Computed values

* CsGeI₂Br (P4/mmm, tetragonal): B3PW91 calculated band gap 1.51 eV